BaCu2S2 (space group I4_1/amd, No. 141), (1 0 1) face by r2SCAN → γ_surf 0.45 J m⁻²
Mn3FeCo4 (space group P4/mmm, No. 123), (1 0 2) face by r2SCAN → γ_surf 2.50 J m⁻²
YTaN2 (space group Pnma, No. 62), (1 1 0) face by r2SCAN → γ_surf 1.81 J m⁻²
NaBiF4 (sodium bismuth fluoride) (space group P4/mmm, No. 123), (1 0 0) face by r2SCAN → γ_surf 0.43 J m⁻²
calcium-ferrite-type CaGa2O4 (space group Pnma), (100) surface by r2SCAN → γ_surf 1.47 J m⁻²
Fe2Co3 (space group I4/mmm, No. 139), (1 0 7) face by r2SCAN → γ_surf 2.81 J m⁻²
RaCu2O2 (space group I41/amd), (100) surface by r2SCAN → γ_surf 0.63 J m⁻²
Cu2SnTe3 (space group Imm2, No. 44), (1 0 1) face by r2SCAN+rVV10 → γ_surf 0.42 J m⁻²
Ti3SnO8 (space group P2), (11-1) surface by r2SCAN → γ_surf 1.18 J m⁻²
hexagonal Laves phase VBe2, (20-23) face by r2SCAN → γ_surf 3.02 J m⁻²
SrPt2Al2 (space group I4/mmm, No. 139), (1 0 5) face by r2SCAN → γ_surf 1.14 J m⁻²
TiNb3C4 (space group Cmmm, No. 65), (0 1 0) face by r2SCAN → γ_surf 1.56 J m⁻²
Ti5CuBi3 (space group P63/mcm), (11-20) surface by r2SCAN+rVV10 → γ_surf 1.42 J m⁻²
Ti6N5 (space group C2/m, No. 12), (1 3 1) face by r2SCAN → γ_surf 1.64 J m⁻²
D03 Fe3Ga (space group Fm-3m), (100) surface by r2SCAN → γ_surf 2.07 J m⁻²
Cu5Au (space group Cmmm, No. 65), (1 3 1) face by r2SCAN → γ_surf 1.38 J m⁻²
KBaHg6 (space group Amm2, No. 38), (0 1 1) face by r2SCAN → γ_surf 0.32 J m⁻²
La3GaO6 (space group Cmc2_1, No. 36), (2 0 1) face by r2SCAN → γ_surf 1.10 J m⁻²
Na6ZnBr8 (space group Fm-3m, No. 225), (2 1 0) face by r2SCAN+rVV10 → γ_surf 0.29 J m⁻²
Pr2InH2 (space group I4/mmm, No. 139), (1 0 3) face by r2SCAN → γ_surf 0.93 J m⁻²
Ti2GaGe3 (space group C222, No. 21), (1 1 0) face by r2SCAN → γ_surf 1.52 J m⁻²
Nb2Mo (space group I4/mmm, No. 139), (2 1 1) face by r2SCAN → γ_surf 2.82 J m⁻²
FeCoB2 (space group Pmc2_1, No. 26), (1 1 2) face by r2SCAN → γ_surf 2.42 J m⁻²
La2GeAs (space group Cmcm, No. 63), (0 1 0) face by r2SCAN → γ_surf 0.69 J m⁻²
CaCuGe2 (space group Cmcm, No. 63), (1 3 1) face by r2SCAN → γ_surf 0.77 J m⁻²
CuBe2GaS4 (space group I-4, No. 82), (1 1 0) face by r2SCAN → γ_surf 1.11 J m⁻²
L12 Cu3Au, (2 2 1) face by r2SCAN → γ_surf 1.48 J m⁻²
HgGa4Sb4Te (space group R3m, No. 160), (11-20) face by r2SCAN+rVV10 → γ_surf 0.57 J m⁻²
GaTi3N2 (space group P6_3/mmc, No. 194), (10-10) face by r2SCAN → γ_surf 1.69 J m⁻²
BaTaO3 (space group Pm-3m, No. 221), (2 1 0) face by r2SCAN → γ_surf 1.32 J m⁻²
double perovskite Ba2NiMoO6, (2 1 0) face by r2SCAN+U → γ_surf 1.14 J m⁻²
cubic perovskite BaNbO3 (space group Pm-3m), (100) surface by r2SCAN → γ_surf 1.27 J m⁻²